{"compound": "Ru3Be17", "space_group": "Im-3", "method": "r²SCAN", "remark": "metallic, and in good metals electrons carry most of the heat", "B/G": 1.26, "longitudinal acoustic velocity [km/s]": 8.80, "transverse sound velocity [km/s]": 5.47, "average acoustic velocity [km/s]": 6.03, "Debye temperature [K]": 863, "minimum lattice thermal conductivity κ_min [W/(m·K)]": 2.5}
{"compound": "LaHfNi4Al2", "space_group": "P-6m2", "method": "r²SCAN", "interband contribution to ε_2 at 0.5 eV": 70, "interband contribution to ε_2 at 0.75 eV": 35, "interband contribution to ε_2 at 1 eV": 28, "interband contribution to ε_2 at 1.25 eV": 20, "interband contribution to ε_2 at 1.5 eV": 19, "interband contribution to ε_2 at 2 eV": 18}
{"compound": "Pd2Au2Zn3", "space_group": "C2/m", "method": "r²SCAN", "main component V_zz of the EFG tensor at Pd [×10²¹ V/m²]": 5.44, "asymmetry parameter of the electric field gradient at Pd": 0.00, "Pd quadrupolar coupling constant C_Q (absolute value) [MHz]": 86.8, "max. NQR freq. (Pd) [MHz]": 26.0}
{"compound": "Sr7H12Cl2", "space_group": "P-6", "method": "r²SCAN", "bulk modulus [GPa]": 41}
{"compound": "Ag2AsPS4", "space_group": "P1", "method": "r2SCAN+rVV10", "ΔE(VB1–VB2) [eV]": 0.13}
{"compound": "Ba2NiTeO6", "space_group": "Fm-3m", "method": "r2SCAN+U shifted to the HSE06 gap", "zero-frequency electronic refractive index": 2.01, "ε_inf": 4.02, "real part of the complex refractive index at 589 nm": 2.05, "Abbe no.": 31, "photon energy at which the direct absorption coefficient reaches 1 μm⁻¹ [eV]": 3.89, "theoretical absorption onset energy minus bandgap [eV]": 0.55}
{"compound": "α-PbO", "space_group": "P4/nmm", "method": "r2SCAN+rVV10 shifted to the HSE06 gap", "index of refraction at 589 nm for light polarized perpendicular to the c-axis": 2.60, "refractive index for 589 nm light polarised parallel to the c-axis": 2.49, "experimental value": "refractive index 2.67 (litharge, at 670.8 nm, in the basal plane), refractive index 2.535 (litharge, at 589 nm, along c)"}
{"compound": "RbK2AcCl6", "space_group": "P21/c", "method": "r2SCAN+rVV10", "volume per atom [Å³/atom]": 34.0}
{"compound": "Cu2Au8Sn", "space_group": "Cmmm", "method": "r²SCAN", "L* (CIELAB colour)": 83, "a* (CIELAB colour)": 1, "yellowness (b*)": 6, "C* (CIELAB color)": 7}
{"compound": "C16H15N3O4", "space_group": "P-1", "method": "r2SCAN+rVV10", "formation energy relative to the convex hull [meV/atom]": 259, "cohesive energy per atom [eV/atom]": 5.03, "ρ [g cm⁻³]": 1.54}
{"compound": "C20H16Br2Fe2", "space_group": "P21/c", "method": "r2SCAN+rVV10", "average Bader charge of Fe [e]": 0.83, "average Bader charge of C [e]": -0.14, "average Bader charge of H [e]": 0.09, "average Bader charge of Br [e]": -0.08}
{"compound": "Ba3Ge2Si2", "space_group": "C2/m", "method": "r²SCAN", "real relative permittivity (n² − k²) at 633 nm": 4.1, "ε″(633 nm)": 10}
{"compound": "PbYSbI2", "space_group": "P3m1", "method": "r2SCAN+rVV10 shifted to the HSE06 gap", "index of refraction at 589 nm for light polarized perpendicular to the c-axis": 3.51, "refractive index for 589 nm light polarised parallel to the c-axis": 3.31}
{"compound": "Ra2NpN3", "space_group": "Cmme", "method": "r²SCAN", "magnetic moment [μ_B/atom]": 0.00}
{"compound": "LaAu3In7", "space_group": "R-3c", "method": "r²SCAN", "distance between the nearest gold and indium atoms [Å]": 2.79, "distance between the nearest lanthanum and indium atoms [Å]": 3.56}
{"compound": "Ba2CuAu6In", "space_group": "C2/m", "method": "r²SCAN", "450 nm reflectance [%]": 49, "550 nm reflectance [%]": 59, "633 nm reflectance [%]": 61, "650 nm reflectance [%]": 61}
{"compound": "Ba3Mg7Sn4", "space_group": "C2/m", "method": "r²SCAN", "distance between the nearest magnesium and tin atoms [Å]": 2.94, "distance between the nearest barium and tin atoms [Å]": 3.56}
{"compound": "Ca2Ni5Si4", "space_group": "Fmmm", "method": "r²SCAN", "occupation n_3d per Ni atom": 8.9, "occupied Ni 3d band center relative to the Fermi level [eV]": -2.44, "occupation n_3p per Si atom": 3.2, "occupied Si 3p band center relative to the Fermi level [eV]": -3.84}
{"compound": "WMoTe3Se", "space_group": "P3m1", "method": "HSE", "theoretical direct band gap [eV]": 0.65, "theoretical band-gap energy (incl. SOC) [eV]": 0.32, "theoretical minimum vertical band gap in the presence of SOC [eV]": 0.32}
{"compound": "TaVIr2Ge2", "space_group": "Pm", "method": "r²SCAN", "ΔE(VB1–VB2) [eV]": 0.01}
{"compound": "CaZn2Ga2", "space_group": "I4/mmm", "method": "r²SCAN", "volume per atom [Å³/atom]": 18.8}
{"compound": "YFe4Ga8", "space_group": "I4/mmm", "method": "r²SCAN", "relative change in magnetic moment per unit volumetric strain, (dM/M)/(dV/V)": 1.23, "bulk modulus −V(∂P/∂V) [GPa]": 105}
{"compound": "BiSn2Te3", "space_group": "Immm", "method": "r2SCAN+rVV10", "stiffness matrix element C11 [GPa]": 85.0, "stiffness matrix element C12 [GPa]": 20.6, "stiffness matrix element C13 [GPa]": 53.5, "stiffness matrix element C22 [GPa]": 116, "stiffness matrix element C23 [GPa]": 2.3, "stiffness matrix element C33 [GPa]": 82.9}
{"compound": "Mg2In5", "space_group": "C2/c", "method": "r²SCAN", "average Bader charge of Mg [e]": 1.39, "average Bader charge of In [e]": -0.56}
{"compound": "Rb3Y2US6", "space_group": "C2/m", "method": "HSE", "theoretical direct band gap [eV]": 1.02}
{"compound": "ScTiAl6", "space_group": "P-6m2", "method": "r²SCAN", "theoretical E_g [eV]": 0.00}
{"compound": "Nb12IrSn3", "space_group": "Pmmm", "method": "r²SCAN", "minimum Nb–Nb interatomic distance [Å]": 2.46, "distance between the nearest niobium and iridium atoms [Å]": 2.87, "distance between the nearest niobium and tin atoms [Å]": 2.91}
{"compound": "Cs2TeO4 (caesium tellurate)", "space_group": "Pnma", "method": "r2SCAN shifted to the HSE06 gap", "photon energy at which the direct absorption coefficient reaches 1 μm⁻¹ [eV]": 5.35, "theoretical absorption onset energy minus bandgap [eV]": 0.43, "photon energy at which the direct absorption coefficient reaches 10 μm⁻¹ [eV]": 5.62, "absorption coefficient at 589 nm from direct transitions [per μm]": 0.00, "ideal solar cell efficiency for a 0.5 μm thick absorber with direct absorption only [%]": 0.0}
{"compound": "AuGaBi3", "space_group": "Ima2", "method": "r2SCAN+rVV10", "optical absorption per unit volume of a small spherical particle in water between 400 and 700 nm [μm²/μm³]": 11, "optical absorption per unit volume of a small spherical particle in water between 700 and 1350 nm [μm²/μm³]": 2.1}
{"compound": "Ba3SnS4", "space_group": "Pm-3m", "method": "r2SCAN+rVV10 shifted to the HSE06 gap", "zero-frequency electronic refractive index": 2.73, "ε_inf": 7.45, "real part of the complex refractive index at 589 nm": 3.48, "photon energy at which the direct absorption coefficient reaches 1 μm⁻¹ [eV]": 1.43, "theoretical absorption onset energy minus bandgap [eV]": 0.03, "photon energy at which the direct absorption coefficient reaches 10 μm⁻¹ [eV]": 1.99}
{"compound": "Ti2Zn2GaAl", "space_group": "P-6m2", "method": "r²SCAN", "main component V_zz of the EFG tensor at Ti [×10²¹ V/m²]": -6.72, "asymmetry parameter of the electric field gradient at Ti": 0.00, "Ti quadrupolar coupling constant C_Q (absolute value) [MHz]": 40.1, "max. NQR freq. (Ti) [MHz]": 8.60, "main component V_zz of the EFG tensor at Ga [×10²¹ V/m²]": 5.39, "asymmetry parameter of the electric field gradient at Ga": 0.00}
{"compound": "ThPt2Ge2", "space_group": "P4/nmm", "method": "r²SCAN", "interband contribution to ε_2 at 0.5 eV": 37, "interband contribution to ε_2 at 0.75 eV": 30, "interband contribution to ε_2 at 1 eV": 22, "interband contribution to ε_2 at 1.25 eV": 19, "interband contribution to ε_2 at 1.5 eV": 18, "interband contribution to ε_2 at 2 eV": 16}